Task: estimate the r²SCAN-D4//ωB97X-D3(BJ) result for gaseous WF5(OtBu) (name: (tert-butoxo)pentafluorotungsten) (remark: not checked against measurements; the ion is at best metastable).
Answer: AIE 10.09 eV

Q: What does transition-state theory on r²SCAN+rVV10 give for the reaction Si-N + H2 → Si-H + H-N of one molecule with one Si-N bond in amorphous Si2N2O (at one 1.88 Å bond picked for a low transition state and for a low product, with the attacked Si bonded to 4 N, and the leaving N to 3 Si at angles of 89° and 156° to the bond) (remark: not checked against measurements; a learned potential made the glass; no tunnelling or back reaction)?
A: The log10 prefactor (s⁻¹, incl. ZPE term, 25 °C) is 12.8, the log₁₀ of the elementary-step rate constant in s⁻¹ once the molecule has reached the bond, at 400 °C is 8.6, the lg r at 400 °C (reaction frequency r per bond in s⁻¹, gas uptake equilibrated at 1 bar) is -2.4, the log10 prefactor (s⁻¹, incl. ZPE term, 400 °C) is 12.8, the log₁₀ of the elementary-step rate constant in s⁻¹ once the molecule has reached the bond, at 900 °C is 10.3 and the lg r at 900 °C (reaction frequency r per bond in s⁻¹, gas uptake equilibrated at 1 bar) is 1.4.

Q: What does r²SCAN+rVV10 give for a Pca2_1 HfO₂ (111) slab in vacuum (2 cation layers) (c as the polar axis, unpassivated) (remark: not checked against measurements; the k-mesh can miss a band edge)?
A: The ionisation potential at the positive polar surface is 6.46 eV, the ionization potential of the negatively polarized surface is 7.28 eV, the P+ surface electron affinity is 2.16 eV, the Eea (negatively polarised face) is 2.99 eV and the calculated bandgap (counting any surface states) is 4.30 eV.

Task: estimate the LAK on r²SCAN geometries result for a Zn atom (bonded to 4 O at 1.96 to 2.10 Å) in amorphous InGaZnO4 (cooled at 270 K/ps) (defect-free, quenched sample 8) (remark: such values missed their lab check; a learned potential made the glass).
Answer: ⁶⁷Zn quadrupole coupling C_Q (eQV_zz/h) -22.4 MHz